Sc₃AgAl₃Ge₂ [P31m], neutral Al_{Sc} center, 27-atom supercell, referenced to the pure elements | HSE06 (remark: doubtful: it includes the strain energy of another functional's geometry) | E_f 2.30 eV
Ga₇P₆As [Cm], Ge_{P} center (site 4 of 6), substituted fraction x = 1/12 | HSE06 | calculated maximum gap around the Fermi energy 1.665 eV | calculated HOMO-LUMO gap 0.000 eV
Zr3Ti4NiSi8 [Pm], neutral Ti vacancy (7-fold site), 32-atom cell | OFR2 | electronic density of states near the Fermi level (within about 0.4 eV) 0.529 states/eV per atom
Mn₄GaGe [Cmcm] | HSE06 (remark: doubtful: it includes the strain energy of another functional's geometry) | ΔH_mix relative to Mn₂Ge (I4/mmm) and Mn₂Ga (I4/mmm) -19.14 meV atom⁻¹